We ran transition-state theory on ωB97M-V//r2SCAN+rVV10 on the reaction O-[C5H13O2Si]* + Hf(NEtMe)4 → O-Hf(NEtMe)3* + [C5H13O2Si]NEtMe (Hf(NEtMe)4 = tetrakis(ethylmethylamido)hafnium) at a full inhibitor layer of trimethoxy(propyl)silane (bound by Si(nPr)(OMe)3 + H* → SiC5H13O2* + CH4O; 2.8 per nm²), less one molecule per cell, on amorphous SiO2 with 4.1 OH per nm² (1.45 nm² cell, gas at 10 Pa) (remark: not checked against measurements; crowded by its periodic images; one patch of a glass that a learned potential made; the slab has a lower form; with estimated vibrations) and found that its log10 of the net rate per site in s⁻¹, ignoring competing reactions (150 °C) is -18.3, its log10 of the net rate per site in s⁻¹, ignoring competing reactions (250 °C) is -16.3 and its log10 of the net rate per site in s⁻¹, ignoring competing reactions (350 °C) is -14.9.
When the reaction NH2* + EtSH → SEt* + NH3 (EtSH = ethanethiol) on amorphous Si$_{3}$N$_{4}$ surface with 4.3 NH$_{2}$ nm⁻² and 4.3 NH nm⁻² (10 Pa gas pressure, 1.16 nm² cell) is calculated with transition-state theory on optB88-vdW//r2SCAN+rVV10 (remark: r2SCAN+rVV10 missed its lab check on sticking probabilities; its edge-sharing tetrahedra may be unusually reactive; one patch of a glass that a learned potential made; the slab has a lower form), the log10 of the net rate per site in s⁻¹, ignoring competing reactions (150 °C) is -6.2, the log10 of the net rate per site in s⁻¹, ignoring competing reactions (250 °C) is -5.1, the log10 of the net rate per site in s⁻¹, ignoring competing reactions (350 °C) is -4.3 and the log10 of the net rate per site in s⁻¹, ignoring competing reactions (450 °C) is -3.8.